Computed values

crystal & space group & case & theory & remark & defect formation energy [eV] \\
\hline
La$_2$CaSe$_4$ & P2/m & neutral point defect $\mathrm{H_{i}}$, 28-atom cell, chemical potentials of the pure elements & optPBE-vdW & doubtful: it includes the strain energy of another functional's geometry & 1.35 \\
TiWAl6 & C2/m & neutral N interstitial, 24-atom cell, from the pure elements & PET-OMat-S (machine-learned potential) & - & -0.11 \\
MnGaGe & I4/mmm & neutral Mn interstitial, 30-atom cell, from the pure elements & r2SCAN meta-GGA & - & 0.43 \\
ZnAg$_3$Au$_{12}$ & P4/mmm & neutral point defect $\mathrm{V_{Au}}$ (site 1 of 5), 32-atom cell, chemical potentials of the pure elements & r2SCAN meta-GGA & - & 0.72 \\